Crystal	Symmetry	Case	Method	Remark	Result
m-HfO2(-111), initially bare, θ(HCl) = 10.7 nm⁻²	-	removal of one surface atom as HfCl4(g), periodic surface cell, 1.31 nm² in area	r2SCAN+rVV10	not checked against measurements; a rebuilt layer, which a real surface needn't reach; an upper bound	energy required for removal at the least strongly held site found, any ligands being taken from the surface 1.56 eV
HfZrO4	Cmmm	Mn on Zr's site	r2SCAN with HSE06 band edges	less sure for a partly filled d or f shell; a charge may not be stable; the carriers may be the host's own; the host's gap may be too narrow; this method missed its lab check	(+2/0) charge transition level above the VBM 0.17 eV; (+2/0) charge transition level below the CBM 5.13 eV
HBr adsorbate on β-phase Si3N4(0001) with 6.0 Si-H and 6.0 NH nm⁻²	-	molecularly adsorbed at 0.67 per nm²	ωB97M-V//r2SCAN+rVV10	not checked against measurements; at best metastable, as a reacted form is lower in r2SCAN+rVV10	adsorbate binding energy E_b (more negative = stronger binding) -0.25 eV
N-vacancy–F complex near the interface of h-BN on a single MoS2 layer	-	1.8 Å into the h-BN from interface 1	r2SCAN+rVV10	one site in one model; includes a wider rearrangement of the stack; not checked against measurements	binding energy (positive if bound) relative to interstitial F 3.2 Å into the h-BN (Fermi level at the VBM of monolayer MoS2) 4.59 eV; binding energy (positive if bound) relative to interstitial F 3.2 Å into the h-BN (Fermi level at mid-gap of monolayer MoS2) 3.17 eV
wurtzite GaN	P63mc	Cd on Ga's site next to interstitial H, charge 0, atom: N with 3 Ga at 1.90 to 1.91 Å and 1 Cd at 2.16 Å, 2.2 Å from the defect	DFT-r2SCAN	-	QTAIM atomic charge of N in the ground state -1.58 e; defect-induced change in the Bader charge on nitrogen 0.03 e
diffusion of the pair of substitutional Si and a vacancy on Al sites along the Σ5 (310)[001] symmetric tilt grain boundary in CsCl-type IrAl	-	-	DFT-PBEsol	not checked against measurements	migration energy along [001] 1.26 eV; migration energy along [1-30] 3.83 eV; migration barrier along the easiest direction, referenced to bulk -1.31 eV; migration barrier in the easiest direction minus the bulk's, plus the segregation energy -1.60 eV
Ar diffusion in bulk Ru	-	-	DFT-r2SCAN	this method missed its lab check	Ar_Ru–V_Ru pair migration barrier 3.10 eV
Mo(CH2CHCH2)Cp(CO)2 adsorbed on Mo(321) precovered with 10.8 O per nm²	-	slab area 1.67 × 10⁻¹⁴ cm² per cell	optB88-vdW//rev-vdW-DF2	the same calculation in rev-vdW-DF2 missed its lab check on clean surfaces; an adsorbed state may be short-lived; it may split as it lands	adsorption energy ΔE_ads (exothermic negative) -1.06 eV
Al2MgO4 spinel	Fd-3m, #227	point defect Re_Al	r2SCAN with HSE06 band edges	-	q_min (lowest stable charge state) -2 e
θ-Al2O3	C2/m	vacancy of Al, on the Al site with 4 O neighbours at a mean 1.77 Å, net spin 2 μB at charge +1 and 3 μB at charge 0	DD-r2SCAN	the spin is unsure; one vibration describes it poorly; from an extrapolated curve; such values missed their lab check	HR factor, q = 0, starting at the q = +1 geometry 150
1,5-cyclooctadiene* + O* → cyclo[CCH2CH2CHCHCH2CH2CH]* + OH* over Rh(100)	-	cod: 1,5-cyclooctadiene	rev-vdW-DF2	-	d_TS(C-H), breaking bond 1.38 Å; H-O bond length in the transition state (forming bond) 1.25 Å; magnitude of the imaginary vibrational wavenumber at the saddle point, slab kept rigid 1450 cm⁻¹; Bader charge on the adsorbate in the transition state (net) -0.75 e; ZPE difference between transition state and initial state -0.13 eV
amorphous indium-gallium oxide (1:2 In:Ga)	-	O atom (bonded to 1 In and 2 Ga; 3.19 Å from the defect) at an O vacancy holding one H (charge -1; as H on metal; the missing O was bonded to 2 Ga; nearest metals Ga at 1.4 Å, Ga at 1.7 Å, Ga at 2.6 Å, In at 2.9 Å and In at 3.5 Å)	LAK on r2SCAN geometries	such values missed their lab check; a learned potential made the glass; metals trap two of the electrons, and in HSE06 such forms are almost never as stable as charge +1	¹⁷O QCC (C_Q) 4.99 MHz
the reaction Ti(N(CH3)2)2Cl2* → Ti(N(CH3)2)2Cl* + Cl* on Si/Ti-terminated Ti5Si3(0001)	-	-	harmonic transition-state theory on rev-vdW-DF2	this method missed its lab check on barriers; the program warned about an electronic state; the barrier may be far too high, as the path may not begin at the reactant's lowest pose; it probably has a faster way to split	log10(k_1/s⁻¹), forward step, T = 200 °C 8.1; log10(k_1/s⁻¹), forward step, T = 300 °C 8.9; log10(k_1/s⁻¹), forward step, T = 400 °C 9.4; log10 k_b (s⁻¹ per site, unit coverages) at 300 °C -3.8; log10 of the reactive sticking probability at 300 °C 0.0
bixbyite In2O3	-	nearest-neighbor N_O–V_O pair, total magnetic moment 1 μB for q = +2 and 0 μB for q = +1, metastable configuration at q = +2	DD-r2SCAN	one charge is never the lowest (negative U); such values missed their lab check	emission bandwidth at 0 K for electron capture by a center of charge +2 0.46 eV
4H-SiC	P63mc	As on Si's site next to Sc on Si's site, 4H polytype, charge +1, spin 1/2, on the hexagonal site of Si and the quasi-cubic site of Si, about Cs symmetry, nucleus: Sc with 5 C at 2.09 to 2.89 Å, part of the defect, 2.16 Å from the atom with the most spin	DFT-HSE06	transition-metal guests' couplings missed their lab check	⁴⁵Sc hyperfine tensor eigenvalue closest to zero 32.0 MHz; intermediate-magnitude principal value of the ⁴⁵Sc hyperfine tensor 35.8 MHz; ⁴⁵Sc A-tensor principal component of largest magnitude 130 MHz; core-polarization contribution to the ⁴⁵Sc isotropic hyperfine coupling constant -14.7 MHz
bare MgO(100)	-	reaction MgCl2(PEt3)2* + 2 H* (on O) → Mg vacancy holding 2 H + MgCl2(PEt3)2(g) at a top Mg atom (originally bonded to 5 O), 1.41 nm² cell	r2SCAN+rVV10	not checked against measurements; a state may be metastable; crowded by its periodic images	desorption energy of the etching product 2.70 eV